DFT (r2SCAN) gives MgSc3O [Pm-3m] (+1.5% shear strain between [110] and [001]) (remark: without LO-TO splitting) a top zone-centre optical mode of 412 cm^-1.

HLE16 gives Al₂Se₃ [Cc, #9] (biaxial ε∥ = +2%, (001) plane) an ε∞ (isotropic average) of 4.638 and an orientationally averaged refractive index in the long-wavelength limit of 2.154.

DFT (r2SCAN) predicts that In₂Ga₅P₃As₄ [R3m, #160] has an a-axis length of 4.033 Å, a c-axis length of 69.29 Å, a density of 4.955 g/cm^3 and a nearest-neighbor distance averaged over all atoms of 2.440 Å.

DFT (r2SCAN) gives MgHg₂S₃ [Cc, #9] (+3.6% strain along [010], no Poisson relaxation) a total energy per atom referenced to zero strain of 8.544 meV atom⁻¹ and a uniaxial stress (tension positive) of 3.015 GPa.

DFT (r2SCAN) predicts that trirutile-type MgTa₂O₆ (biaxial ε∥ = -1.5%, (001) plane) has an a-axis length of 4.653 Å, a c-axis length of 9.279 Å, a density of 7.970 g/cm^3, a nearest-neighbor distance averaged over all atoms of 1.981 Å, a shortest bond length from O to its first coordination sphere of 1.968 Å and a longest center-to-vertex distance in the O coordination polyhedron of 2.096 Å. When unstrained MgTa2O6 (tetragonal, FeTa2O6 type, P42/mnm) is measured, a = 4.71, c = 9.2 Å.

DFT-PBEsol predicts that CaPdO₃ [P6₃22, #182] has a static dielectric constant κ of 10.6.

optPBE-vdW gives CuNiSn4 [R-3m] an average DOS within approximately ±0.2 eV of the Fermi level of 0.413 states/eV per atom.

PET-OMat-S (machine-learned potential) gives TiAuZnGa [Pmmm] a formation enthalpy of -0.36 eV atom⁻¹.

DFT (r2SCAN) predicts that D019 WCo3 [P63/mmc] (-1% uniaxial strain along [0001]) has a magnetization M of 0.39 μB per atom.

HSE06+D3(BJ) predicts that Hf4S2Se5Te [P3m1] has a calculated band gap of 0.00 eV.

DFT-PBEsol predicts that MgZn3S3Se [R3m] (remark: without LO-TO splitting) has a top zone-centre optical mode of 355 cm^-1.

PBEsol+DMFT gives Zr₃NbSi₄ [Pm, #6] a calculated band gap of 0.00 eV.